compound, space group, case, functional, surface formation energy [J/m²]
intermetallic Y3Ni3Ir(02-21) surface, R-3, spin-unpolarized, r²SCAN, 1.34
BaLaMgSbO6(11-2) surface, Pc, -, r²SCAN, 1.31
sodium niobium sulfide Na4Nb2S11, C2, (001) face, r²SCAN, 0.15
intermetallic Eu2Pd3Ag14(11-20) surface, R-3m, -, r²SCAN, 0.98